DFT results

r2SCAN+rVV10 predicts that a ferroelectric Pca2_1 Hf₀.₅Zr₀.₅O₂(001) film sandwiched between Ag(111) electrodes under short-circuit conditions (8 cation planes thick, ordered alloy, fcc Ag strained to fit the film, abrupt single-domain model, polarization counted from cubic fluorite, polarized from bottom to top, with one O moved from the film's outermost layer into the electrode at the bottom interface, one per 79 Å², neutral cell, planes counted from the interface that the polarization points away from) (remark: not checked against measurements) has a local cation–anion polar displacement normal to the interface at cation plane 2 of 0.31 angstrom, a local cation–anion polar displacement normal to the interface at cation plane 3 of 0.32 angstrom, a local cation–anion polar displacement normal to the interface at cation plane 4 of 0.32 angstrom, a local cation–anion polar displacement normal to the interface at cation plane 5 of 0.33 angstrom, a local cation–anion polar displacement normal to the interface at cation plane 6 of 0.33 angstrom and a local cation–anion polar displacement normal to the interface at cation plane 7 of 0.36 angstrom.

r2SCAN+rVV10 predicts that a shorted capacitor of polar (Pca21) ZrO2 (001) on Ti-ended TiN(111) and under Mo(110) (8 cation planes thick, rock-salt TiN and bcc Mo strained to fit the film, abrupt single-domain model, polarization counted from cubic fluorite, polarized away from the top interface, planes counted from the interface that the polarization points away from) (remark: not checked against measurements) has a local cation–anion polar displacement normal to the interface at cation plane 2 of 0.20 angstrom, a local cation–anion polar displacement normal to the interface at cation plane 3 of 0.22 angstrom, a local cation–anion polar displacement normal to the interface at cation plane 4 of 0.22 angstrom, a local cation–anion polar displacement normal to the interface at cation plane 5 of 0.23 angstrom, a local cation–anion polar displacement normal to the interface at cation plane 6 of 0.22 angstrom and a local cation–anion polar displacement normal to the interface at cation plane 7 of 0.21 angstrom.

r2SCAN+rVV10 predicts that a ferroelectric Pca2_1 HfO₂(001) film sandwiched between Mo(110) electrodes under short-circuit conditions (8 cation planes thick, bcc Mo strained to fit the film, abrupt single-domain model, polarization counted from cubic fluorite, with 1/2 O removed and 1/2 N added for each outermost cation at its top interface, polarized away from the top interface, planes counted from the interface that the polarization points away from) (remark: not checked against measurements) has a local cation–anion polar displacement normal to the interface at cation plane 2 of 0.28 angstrom, a local cation–anion polar displacement normal to the interface at cation plane 3 of 0.29 angstrom, a local cation–anion polar displacement normal to the interface at cation plane 4 of 0.30 angstrom, a local cation–anion polar displacement normal to the interface at cation plane 5 of 0.30 angstrom, a local cation–anion polar displacement normal to the interface at cation plane 6 of 0.30 angstrom and a local cation–anion polar displacement normal to the interface at cation plane 7 of 0.31 angstrom.